Computed values

tetragonal Ti₂WAl [P4/mmm]; LDA; density of states within about 0.2 eV of the Fermi level 0.620 states/eV per atom; mean Fermi velocity 3.812 10⁵ m/s
TaCo2Al [Fm-3m], (110) surface, 6.2 Å film; LDA; density of states within about 0.2 eV of the Fermi level 0.836 states/eV per atom; largest spin moment on one atom 0.002 μB
tetragonal LaRhGa [P4/nmm]; GGA-PBEsol; density of states within about 0.2 eV of the Fermi level 0.751 states/eV per atom; shear modulus (Hill average) 32.23 GPa; Young's modulus (Hill average) 84.14 GPa; elastic constant C11 134.4 GPa; elastic constant C12 61.81 GPa; elastic constant C13 42.25 GPa
BaMnP [P4/nmm], (100) surface, 9.4 Å film; HSE03; density of states within about 0.2 eV of the Fermi level 0.548 states/eV per atom; spin polarisation near the Fermi level -17.73 %; largest spin moment on one atom 3.046 μB
hexagonal Hf₃Ir₂RhAl₃ [P6̄2m]; HSE; density of states within about 0.2 eV of the Fermi level 0.370 states/eV per atom
V8W [I4/mmm], (101) surface, 11.3 Å film; SG4; density of states within about 0.2 eV of the Fermi level 1.335 states/eV per atom
Pd5Au [C2/m], (100) surface, 11.3 Å film; GGA-PBEsol; density of states within about 0.2 eV of the Fermi level 1.904 states/eV per atom
trigonal BaGa₂Ge₂(112̄0) [P3̄m1], 10.8 Å thick film; GGA-PBEsol; density of states within about 0.2 eV of the Fermi level 0.121 states/eV per atom
rhombohedral WCo(112̄0) [R3̄m], 5.4 Å thick film; GGA-PBEsol; density of states within about 0.2 eV of the Fermi level 1.297 states/eV per atom; spin polarisation near the Fermi level -19.88 %; largest spin moment on one atom 0.564 μB
rhombohedral Fe₃SnGe(101̄1) [R3̄m], 8.5 Å thick film; GGA-PBEsol; density of states within about 0.2 eV of the Fermi level 0.790 states/eV per atom; spin polarisation near the Fermi level -8.08 %; largest spin moment on one atom 2.175 μB
ZrGa2Al3 [C2/c], (001) surface, 11.7 Å film; r²SCAN; density of states within about 0.2 eV of the Fermi level 0.308 states/eV per atom
Ba₂PtAuAl₄, (010)-cut slab, ~8 Å thick, indexed on the ordered crystal's axes; GAM; density of states within about 0.2 eV of the Fermi level 0.516 states/eV per atom